InGa3PSb3 (space group Pmm2) / vdW-DF3-opt1 / ΔHf -0.14 eV per atom